Computed values

La2Ru3CoPb4 (#115) by GGA-PBEsol => density of states within about 0.2 eV of the Fermi energy 0.653 states/eV per atom, Voigt–Reuss–Hill shear modulus 21.63 GPa, E_Hill 60.32 GPa, single-crystal elastic constant C11 110.2 GPa, single-crystal elastic constant C12 89.07 GPa, single-crystal elastic constant C13 78.52 GPa
Ca2N (R-3m) by vdW-DF3-opt2 => density of states within about 0.2 eV of the Fermi energy 0.309 states/eV per atom, mean Fermi speed 4.477 10⁵ m/s
Li2AgSb (#38), in the unit cell of In2AgSb by HSE => density of states within about 0.2 eV of the Fermi energy 0.182 states/eV per atom, mean Fermi speed 5.549 10⁵ m/s
PdTaF6 (#225), P = 2 GPa by optB88-vdW (remark: doubtful: the average over energy may be far from the value at the Fermi level itself, and can even change the other way) => density of states within about 0.2 eV of the Fermi energy 1.016 states/eV per atom
Y6Ga2O (Fm-3m) by r²SCAN => density of states within about 0.2 eV of the Fermi energy 0.881 states/eV per atom, Voigt–Reuss–Hill shear modulus 33.07 GPa, E_Hill 85.05 GPa, single-crystal elastic constant C11 104.1 GPa, single-crystal elastic constant C12 47.35 GPa, single-crystal elastic constant C44 36.62 GPa
SbBSe (R-3m) by HSE => density of states within about 0.2 eV of the Fermi energy 0.106 states/eV per atom
γ′-TiCo3 by WC => density of states within about 0.2 eV of the Fermi energy 1.401 states/eV per atom, mean Fermi speed 2.264 10⁵ m/s, electron spin polarization in an energy window around E_F -34.91 %, largest on-site spin moment 0.899 μ_B
γ-titanium aluminide by r²SCAN => density of states within about 0.2 eV of the Fermi energy 0.792 states/eV per atom, mean Fermi speed 4.092 10⁵ m/s
KAgCl3 (#167), ε_biax = +0.8% in the (0001) plane by HSE (remark: doubtful: the run may have ended in a false, metastable or unconverged electronic or spin state) => density of states within about 0.2 eV of the Fermi energy 0.225 states/eV per atom
TaMoW6 (#65) by r²SCAN+rVV10 (remark: doubtful) => density of states within about 0.2 eV of the Fermi energy 0.369 states/eV per atom
HfNi2Si2 (I4/mmm), -0.5% uniaxial strain along [110] by r²SCAN => density of states within about 0.2 eV of the Fermi energy 0.493 states/eV per atom, energy relative to the unstrained structure 0.241 meV/atom, tension-positive uniaxial stress -1.048 GPa
YLu2Cu3 (#123) by GGA-PBEsol => density of states within about 0.2 eV of the Fermi energy 0.502 states/eV per atom
Co3GaGe2 (P6/mmm) by GGA-PBEsol => density of states within about 0.2 eV of the Fermi energy 0.835 states/eV per atom, electron spin polarization in an energy window around E_F -39.84 %, Voigt–Reuss–Hill shear modulus 93.10 GPa, E_Hill 237.1 GPa, single-crystal elastic constant C11 293.2 GPa, single-crystal elastic constant C12 126.7 GPa
Co4Pt5Cu (#123) by HISS => density of states within about 0.2 eV of the Fermi energy 0.329 states/eV per atom, electron spin polarization in an energy window around E_F -35.69 %, largest on-site spin moment 2.457 μ_B
Y2FeCo3 (#166) by DFT-LDA => density of states within about 0.2 eV of the Fermi energy 1.260 states/eV per atom, electron spin polarization in an energy window around E_F -20.65 %, largest on-site spin moment 1.958 μ_B
HfTaAl (#194), in the unit cell of TiTaAl by r²SCAN => density of states within about 0.2 eV of the Fermi energy 0.331 states/eV per atom, Voigt–Reuss–Hill shear modulus 106.5 GPa, E_Hill 274.0 GPa, single-crystal elastic constant C11 376.9 GPa, single-crystal elastic constant C12 171.5 GPa, single-crystal elastic constant C13 98.03 GPa
CrRu3 (Pm-3m) by r²SCAN => density of states within about 0.2 eV of the Fermi energy 1.010 states/eV per atom, mean Fermi speed 4.680 10⁵ m/s
Sc5Ag4Al (#123) by r²SCAN => density of states within about 0.2 eV of the Fermi energy 0.666 states/eV per atom, Voigt–Reuss–Hill shear modulus 36.35 GPa, E_Hill 95.75 GPa, single-crystal elastic constant C11 113.5 GPa, single-crystal elastic constant C12 71.27 GPa, single-crystal elastic constant C13 75.30 GPa
NbMoW5 (Cm), +3% biaxial strain in the (001) plane by WC => density of states within about 0.2 eV of the Fermi energy 0.433 states/eV per atom
Tm2PdPtP2 (#115) by GGA-PBEsol (remark: doubtful: the average over energy may be far from the value at the Fermi level itself, and can even change the other way) => density of states within about 0.2 eV of the Fermi energy 3.180 states/eV per atom
Pt3CuSn6 (#166) by r²SCAN => density of states within about 0.2 eV of the Fermi energy 0.313 states/eV per atom
Ta4AlW5 (#123), ε_biax = +2.4% in the (100) plane by DFT-LDA => density of states within about 0.2 eV of the Fermi energy 0.750 states/eV per atom
CrNiCo4Al2 (#166) by DFT-LDA => density of states within about 0.2 eV of the Fermi energy 1.260 states/eV per atom, electron spin polarization in an energy window around E_F 19.73 %, largest on-site spin moment 1.361 μ_B
TaNbPdSe6 (#8), in the unit cell of TaNbPdS6 by rev-vdW-DF2 => density of states within about 0.2 eV of the Fermi energy 0.211 states/eV per atom
FePd2Ni (#10), P = 8 GPa by DFT-LDA => density of states within about 0.2 eV of the Fermi energy 1.003 states/eV per atom, mean Fermi speed 2.961 10⁵ m/s, electron spin polarization in an energy window around E_F -68.00 %, largest on-site spin moment 2.914 μ_B
VCr5 (#65) by HSE => density of states within about 0.2 eV of the Fermi energy 0.417 states/eV per atom
WVS2Se2 (#156) by optB88-vdW => density of states within about 0.2 eV of the Fermi energy 0.568 states/eV per atom
YPt2B2 (Fddd) by r²SCAN => density of states within about 0.2 eV of the Fermi energy 0.378 states/eV per atom
Mg2GaN (R-3m) by r²SCAN => density of states within about 0.2 eV of the Fermi energy 0.241 states/eV per atom, mean Fermi speed 6.450 10⁵ m/s, Voigt–Reuss–Hill shear modulus 36.68 GPa, E_Hill 93.30 GPa, single-crystal elastic constant C11 178.9 GPa, single-crystal elastic constant C12 46.54 GPa
HfSnMgN (#63), in the unit cell of HfSnZnN by HISS => density of states within about 0.2 eV of the Fermi energy 0.253 states/eV per atom
SrAgSn (#189) by HSE => density of states within about 0.2 eV of the Fermi energy 0.352 states/eV per atom
ordered Hf0.5Ti0.5Rh3 (#123), ε_biax = +2.4% in the (001) plane by DFT-LDA => density of states within about 0.2 eV of the Fermi energy 0.996 states/eV per atom